DFT results

| Crystal | Case | Functional | Remark | Result |
|---|---|---|---|---|
| 4H-silicon carbide | complex formed by Si on the C site and an interstitial O atom, 4H polytype, charge 0, C1 symmetry, local vibrational mode: the highest of 3 found about its light atoms, an asymmetric Si-O-Si stretch | PBEsol at r2SCAN's lattice | the structure changed as it relaxed | harmonic wavenumber 1144 1/cm |
| Si(100)-2×1 saturated with one NH2 and one H per dimer (NH2 groups aligned on one side of the row) | band of the symmetric N-H stretch of weakly hydrogen-bonded NH2 bonded to Si (one mode per cell) at the reacting site after the step N-H* + SiMe3(NMe2) → N-SiMe3* + HNMe2, 1.2 nm² cell | r2SCAN+rVV10 | the product may have lower forms | harmonic wavenumber 3485 1/cm; harmonic vibrational frequency upon H-to-D isotopic substitution 2519 1/cm |
| NH2-terminated α-cristobalite SiO2(101) (4.9 NH2/nm²) | band of the antisymmetric N-H stretch of NH2 bonded to Hf and Si (one mode per cell) at the reacting site after the step N-H* + HfCl4 → N-HfCl3* + HCl, 1.6 nm² cell | HSE06-D3(BJ) | such values missed their lab check in r2SCAN+rVV10; one of several forms of this termination; the product may have lower forms | harmonic wavenumber 3527 1/cm |
| beta-silicon nitride | complex formed by C substituting for Si and an interstitial H atom, charge +1, C1 symmetry, local vibrational mode: the 2nd highest of 5, mainly a stretch of N-C | HSE06 at r2SCAN's lattice | - | harmonic wavenumber 1325 1/cm |
| gallium nitride | complex formed by Be substituting for Ga and O substituting for N, charge 0, C3v symmetry, local vibrational mode: the 3rd highest of 4, 2-fold degenerate, in a phonon gap | PBEsol at r2SCAN's lattice | its lab check passed, but had no case like this | harmonic wavenumber 443 1/cm |
| hydroxylated m-HfO2(-111) with 2.3 terminal and 2.3 bridging OH groups per nm² | band of the torsion of OH bonded to Hf (mixed with the bend of OH bonded to two Hf; one mode per cell) at the reacting site after the step (O)2HfCl2* + H2O → (O)2HfCl(OH)* + HCl (earlier: HfCl4 binds at O-H and loses Cl as HCl, then the grafted group loses Cl as HCl to another O-H), 1.3 nm² cell | rev-vdW-DF2 | such values missed their lab check in r2SCAN+rVV10; the product may have lower forms | harmonic wavenumber 510 1/cm |
| hydroxylated α-Al2O3(0001), with 15.3 bridging OH per nm² | band of the bend of OH bonded to two Al (mixed with the Mo-O stretch of O bonded to Al and Mo; the 2nd highest in wavenumber of 5 such; one mode per cell) at the reacting site after the step O-H* + MoCl5 → O-MoCl4* + HCl, 1.4 nm² cell | rev-vdW-DF2 | such values missed their lab check in r2SCAN+rVV10; the product may have lower forms | harmonic wavenumber 902 1/cm |